Within vdW-DF-cx, Ru3Rh2Al5 [P4/mmm] (+2% biaxial strain parallel to (100), zero out-of-plane strain) (remark: doubtful: it includes the strain energy of another functional's geometry) is found to have an elastic strain energy of 10.96 meV/atom.

η-Fe2C (+3% biaxial strain parallel to (100), zero out-of-plane strain) was studied in DFT-PBEsol (remark: doubtful), where its elastic strain energy equals 25.16 meV/atom.

ordered PtSi0.25Ge0.75 [Pm] (+1% biaxial strain parallel to (100)) was studied in PET-OMAD-S (machine-learned potential), where its elastic strain energy equals 1.470 meV/atom and its avg. in-plane stress (+ = tension) equals 1.431 GPa.

SnPbGe2 [Pmm2] (+4.5% shear, axes [010] and [100]) was studied in MACE-MPA-0 (machine-learned potential), where its elastic strain energy equals 1.490 meV/atom and its shear stress component equals 0.348 GPa.

4H-ZnS (+1.6% biaxial strain parallel to (0001)) was studied in PET-MAD-S 1.6 (machine-learned potential), where its elastic strain energy equals 4.673 meV/atom and its avg. in-plane stress (+ = tension) equals 2.345 GPa.

A sheet of SnS (isotropic in-plane strain of +1.5%) was studied in PET-OMat-S (machine-learned potential), where its elastic strain energy equals 2.634 meV/atom and its average in-plane stress σ_2D (+ tensile, − compressive) equals 0.612 N/m.

Within PET-OMat-S (machine-learned potential), coesite (SiO2) (+2.25% biaxial strain parallel to (001), zero out-of-plane strain) is found to have an elastic strain energy of 9.192 meV/atom and an avg. in-plane stress (+ = tension) of 5.620 GPa.

Within GFN1-xTB (tight binding), cubic VC (+0.8% biaxial strain parallel to (001)) is found to have an elastic strain energy of 1.987 meV/atom and an avg. in-plane stress (+ = tension) of 3.534 GPa.

Within DFT-PBEsol, In4Te2SeS [Fmm2] (+2% biaxial strain in the (010) plane, other dimensions held) is found to have an elastic strain energy of 3.994 meV/atom and an avg. in-plane stress (+ = tension) of 1.298 GPa.

SnGe2O6 [C2] (-2.4% biaxial strain parallel to (001)) was studied in TPSS, where its elastic strain energy equals 3.087 meV/atom and its avg. in-plane stress (+ = tension) equals -1.124 GPa.

Au2CuSn3 [C2/m] (ε_[010] = -2%, uniaxial) was studied in DFT-PBE (remark: doubtful), where its elastic strain energy equals 0.817 meV/atom.

Within PET-OMAD-S (machine-learned potential), InGaN2 [P3m1] (-0.5% uniaxial strain along [0001]) is found to have an elastic strain energy of 0.270 meV/atom and a σ_uniaxial (tensile > 0) of -1.266 GPa.

KLiH2O2 [Pm] (-2% biaxial strain in the (100) plane) was studied in SevenNet-l3i5 (machine-learned potential), where its elastic strain energy equals 1.473 meV/atom and its avg. in-plane stress (+ = tension) equals -0.934 GPa.

Within DFT (LDA), ordered MoSe1.5Te0.5 [P3m1] (ε_[11-20] = -1.5%, uniaxial) is found to have an elastic strain energy of 2.584 meV/atom and a σ_uniaxial (tensile > 0) of -2.700 GPa.

ordered SnS0.8Se0.2 [Immm] (+2% biaxial strain parallel to (001)) was studied in DFT (LDA), where its elastic strain energy equals 6.776 meV/atom and its avg. in-plane stress (+ = tension) equals 2.242 GPa.

A sheet of TaInPCl (+3% biaxial strain in its plane) was studied in rSCAN, where its elastic strain energy equals 19.00 meV/atom and its average in-plane stress σ_2D (+ tensile, − compressive) equals 4.039 N/m.

Si3Ge2Sn [Imm2] (+2.4% biaxial strain parallel to (001)) was studied in PET-OMAD-S (machine-learned potential), where its elastic strain energy equals 7.900 meV/atom and its avg. in-plane stress (+ = tension) equals 2.263 GPa.

Within Stillinger-Weber (force field), a sheet of ordered W0.5Mo0.5S2 (isotropic in-plane strain of -1%) is found to have an elastic strain energy of 2.603 meV/atom and an average in-plane stress σ_2D (+ tensile, − compressive) of -1.523 N/m.

ordered CdS0.5Se0.5 [P-4m2] (+1.2% shear, axes [100] and [001]) was studied in Stillinger-Weber (force field), where its elastic strain energy equals 0.481 meV/atom and its shear stress component equals 0.490 GPa.

Within PET-OMat-S (machine-learned potential), a sheet of W2MoS4Se2 (+1.5% biaxial strain in its plane) is found to have an elastic strain energy of 6.262 meV/atom and an average in-plane stress σ_2D (+ tensile, − compressive) of 2.167 N/m.

A sheet of ordered MoSe0.5Te1.5 (ε_yy = +1%, other strain components zero, y in-plane and ⊥ shortest lattice vector) was studied in Stillinger-Weber (force field), where its elastic strain energy equals 0.984 meV/atom and its uniaxial stress (tension positive) equals 0.882 N/m.

GeSi2 [I-4m2] (-1% biaxial strain in the (001) plane) was studied in GFN1-xTB (tight binding), where its elastic strain energy equals 1.771 meV/atom and its avg. in-plane stress (+ = tension) equals -1.269 GPa.

A sheet of HfZrS2Se2 (-1.5% biaxial strain in its plane) was studied in DFT-PBE, where its elastic strain energy equals 5.030 meV/atom and its average in-plane stress σ_2D (+ tensile, − compressive) equals -1.366 N/m.

Within DFT-PBE, CsRbO [F-43m] (-1% biaxial strain parallel to (001)) is found to have an elastic strain energy of 1.121 meV/atom and an avg. in-plane stress (+ = tension) of -0.621 GPa.

In3GaPAs3 [Pm] (+2.4% biaxial strain parallel to (100)) was studied in DFT-PBEsol, where its elastic strain energy equals 7.183 meV/atom and its avg. in-plane stress (+ = tension) equals 1.829 GPa.

Within DFT-PBEsol, MgHg2Te3 [I-4m2] (ε_[110] = -1.6%, uniaxial) is found to have an elastic strain energy of 0.596 meV/atom and a σ_uniaxial (tensile > 0) of -0.340 GPa.

ordered Sc0.25Ga0.75N [Pm-3m] (+1.5% biaxial strain parallel to (110), zero out-of-plane strain) was studied in SevenNet-l3i5 (machine-learned potential), where its elastic strain energy equals 6.931 meV/atom and its avg. in-plane stress (+ = tension) equals 6.937 GPa.

pyrochlore La2Ti2O7 [Fd-3m] (+1.5% uniaxial strain along [110]) was studied in DFT-PBE, where its elastic strain energy equals 1.882 meV/atom and its σ_uniaxial (tensile > 0) equals 3.203 GPa.

Within DFT-PBE, ordered GaP0.875As0.125 [F-43m] (+1.5% biaxial strain parallel to (111)) is found to have an elastic strain energy of 4.491 meV/atom.

InVO4 [I41/a] (+1.5% uniaxial strain along [110], other dimensions held) was studied in DFT-PBEsol, where its elastic strain energy equals 1.571 meV/atom and its σ_uniaxial (tensile > 0) equals 3.573 GPa.

Sr3ZrSn2O9 [Cmmm] (+1% biaxial strain parallel to (010)) was studied in DFT-PBEsol, where its elastic strain energy equals 2.329 meV/atom and its avg. in-plane stress (+ = tension) equals 2.924 GPa.

Ta3W2C5 [C2/m] (-4.5% biaxial strain parallel to (001), zero out-of-plane strain) was studied in PET-OMat-S (machine-learned potential), where its elastic strain energy equals 121.0 meV/atom and its avg. in-plane stress (+ = tension) equals -44.88 GPa.